Calculated properties

With HSE, we obtain for monoclinic FrNa₂LiCu₂P₂ [C2/m] a mean separation ⟨d⟩ between copper and its 2 closest neighbors of 2.245 Å and a mean separation ⟨d⟩ between lithium and its 2 closest neighbors of 2.455 Å.